[r2SCAN+D4] C14H12O3N4 (P21, #4): cell volume per atom = 9.1 Å³/atom
[r²SCAN] Pt5AgSi (P4/mmm, #123): cell volume per atom = 15.6 Å³/atom